Computed values

Hf at the Si site near the interface of orthorhombic Hf0.5Zr0.5O2(100) on a-SiO2 (layer: amorphous SiO2, distance from interface 2: 2.1 Å, bonded atoms: 4 O) was studied in TASK (remark: one site in one model; a metastable level in HSE06; includes a wider rearrangement of the stack; not converged with the cell's size; the same calculation in HSE06 missed its lab check), where its E(+1/0) − E_v, orthorhombic Hf0.5Zr0.5O2 equals 0.86 eV. the N-decorated V_O near the interface between the (100) face of orthorhombic Hf0.5Zr0.5O2 and amorphous Al2O3 (in the amorphous Al2O3, 0.0 Å away from interface 1) was studied in DFT-HSE06 (remark: one site in one model; this method missed its lab check), where its E(+2/+1) − E_v, orthorhombic Hf0.5Zr0.5O2 equals 1.87 eV, its E(+1/0) − E_v, orthorhombic Hf0.5Zr0.5O2 equals 2.40 eV and its E(0/-1) − E_v, orthorhombic Hf0.5Zr0.5O2 equals 2.45 eV.